aqueous reaction of the HF₂⁻ anion with Zn(OH)(H₂O)₂-OGa(OH)₂(H₂O) (a model cluster for oxides of In, Ga, Zn or Sn, including IGZO and ITO) that breaks the Zn-O bond, pathway with the entering group first bound to the metal, at 1 M etchant with 3 more explicit waters by LC-ωPBE-D3(BJ)/SMD//B3LYP-D4 (remark: this method missed its lab check; the change with temperature is unreliable; the metal has fewer neighbors than in many solids, so may react far more easily than its film; the metal may hold too few waters; ωB97M-V's barriers on metals are below measured ones; forms with a further bridge, which can be much lower, were left out) -> log10 of the Eyring rate per bond in s⁻¹ (80 °C, 1 mol/L of etchant) 10.0